| compound | space group | system | functional | remark | result |
|---|---|---|---|---|---|
| Rh-site Co at the [1-10] symmetric tilt Σ3 (111) grain boundary in CsCl-type RhAl | - | substituting on the most compressed Rh site, one solute atom per 0.61 nm² | r2SCAN meta-GGA | not checked against measurements | segregation energy from a substitutional site in bulk RhAl (negative if bound) 0.09 eV |
| aqueous cleavage of the Ga-O bond of [Ga(OH)3-OSi(OH)3]⁻ (a cluster model of a silicate of Ga) by HF with H3O⁺ | - | 3 further explicit waters, etchant at 1 mol/L, its parts already together, a path on which the metal first binds the new group | r²SCAN-D4/SMD//B3LYP-D4 | this method missed its lab check; the change with temperature is unreliable; the metal has fewer neighbors than in many solids, so may react far more easily than its film; the metal may hold too few waters; ωB97M-V's barriers on metals are below measured ones; forms with a further bridge, which can be much lower, were left out | log10 of the Eyring rate per bond in s⁻¹ (80 °C, 1 mol/L of preassociated etchant) 9.0 |
| Si2Cl6* → SiCl2SiCl3* + Cl* on C49 TiSi2(021) (Si-terminated, a < c < b setting) | - | - | optB88-vdW//rev-vdW-DF2 | not checked against measurements | reaction energy (each species adsorbed separately) -1.14 eV |
| non-crystalline SiO2 carrying 4.1 OH per nm² of surface | - | surface O atom (bonded to Si, and to Hf of the adsorbate; 0.1 Å below the adsorbate-free surface's top heavy atom) beside the adsorbed product of the step O-H* + O-Hf(OMe)3* → (O)2Hf(OMe)2* + MeOH (earlier: Hf(OMe)4 monomer binds at O-H and loses OMe as MeOH), coverage 0.69 per nm² | HSE06 ΔSCF on r²SCAN+rVV10 geometries | its lab check passed, but had no case like this; one small patch, and a learned potential made the glass; the surface is metastable, as it has a lower form; the product may have lower forms | core-level O 1s binding energy (from the vacuum level of the adsorbate-free surface, calibrated to one measured line) 537.10 eV; core-level O 1s binding-energy shift (relative to the substrate's own line) -1.07 eV |
| clean β-Si3N4(0001) slab | - | band of the torsion of CH3 bonded to C (mixed with the torsion of CH3 bonded to N; one mode per cell) at the reacting site after the step Hf(NEtMe)4 → Hf(NEtMe)3* + NEtMe*, 1.5 nm² cell | DFT (PBEsol) | not checked against measurements; the product may have lower forms; less sure, as it couples to atoms that were held; rough, from few k-points | infrared intensity (per cell, summed over both in-plane directions) 11 km/mol |
| amorphous mixed oxide of indium, gallium and zinc in the atomic proportions 1:2:1 | - | Ga atom (bonded to 4 O; 3.84 Å from the defect) at interstitial H (charge -1; as H on metal; nearest metals Zn at 1.6 Å, In at 1.9 Å, Ga at 2.8 Å, In at 2.9 Å and In at 2.9 Å) | HSE06 on r²SCAN geometries | such values missed their lab check; a learned potential made the glass; usually not the lowest form at this charge | quadrupole coupling C_Q of ⁷¹Ga 18.6 MHz |
| atomic O adsorbed on hydroxylated α-Al2O3(0001), with 5.1 terminal OH and 5.1 bridging OH per nm² | - | coverage 0.73 per nm² | RPBE-D3//r²SCAN+rVV10 | not checked against measurements; a bond of the surface opens | adsorption energy (negative if bound) -1.78 eV; adsorption energy (against half a free O2 molecule) 1.11 eV |
| amorphous Si4O5N2 | - | one HF molecule | transition-state theory on rev-vdW-DF2 on r²SCAN+rVV10 geometries | not checked against measurements; a learned potential made the glass; for the intact gas, which may also react with the glass; uncertain by an order of magnitude or more; a real film may be far more permeable; in some cells the gas reacts beyond the saddle, or one of the path's saddles is unconfirmed, so the barrier may be too low, or the top is approximate, as no saddle converged | log10 of the permeability in mol/(m s Pa) (dilute gas, 200 °C, median over 5 cells) -21.7; log10 of the permeability in mol/(m s Pa) (dilute gas, 400 °C, median over 5 cells) -19.7; log10 of the permeability in mol/(m s Pa) (dilute gas, 900 °C, median over 5 cells) -17.5 |
| gas-phase reaction TiCl4(PH3) → TiCl4 + PH3 | - | - | ωB97M-V//PBE0-D3(BJ) in PySCF | not checked against measurements | bond dissociation enthalpy at 298 K 15.7 kJ/mol |
| cubic platinum dialuminide (PtAl2) | Fm-3m | fluorite-type structure, in tension along [100], other stresses relaxed | r2SCAN meta-GGA | past the first instability in r2SCAN | true tensile stress (at 40% tensile strain) 34.6 GPa; true tensile stress (at 42.5% tensile strain) 36.0 GPa; true tensile stress (at 45% tensile strain) 37.1 GPa; true tensile stress (at 47.5% tensile strain) 38.0 GPa; true tensile stress (at 50% tensile strain) 38.5 GPa; true tensile stress (at 52.5% tensile strain) 38.9 GPa |
| iPr-dad adsorbed on Al/Ni-terminated NiAl(110) | - | iPr-dad: 1,4-diisopropyl-1,4-diazabutadiene | RPBE//rev-vdW-DF2 | the same calculation in rev-vdW-DF2 missed its lab check | adsorption energy (negative if bound) 0.01 eV; formation energy (against CH4(g), NH3(g) and H2(g)) 9.61 eV |
| free-standing Hf0.5Zr0.5O2 slab (parent phase: polar orthorhombic Pca21, orientation: (111), cation layers: 5) | - | polar axis c, Hf and Zr in alternate planes, with 4 H2O taken up on each face and 1 × (H⁺ taken off on the positive face and H⁺ added on the negative face) per 45 Å² cell | one-shot HSE06 on r²SCAN+rVV10 orbitals and geometries | not checked against measurements | surface energy (mean of both faces, relative to the crystal and free H2O at 0 K) -0.2 J/m²; energy relative to the bulk monoclinic (P21/c) phase and free H2O at 0 K 19.1 meV per cation; energy of the crystal that it was cut from relative to the bulk monoclinic (P21/c) phase 66.1 meV per cation; energy change from the bare film (per cell, taking up H2O, negative if favorable) -8.279 eV |